DFT results

r²SCAN run on Mo2IrB2 (space group #58) finished: formation energy = -0.43 eV per atom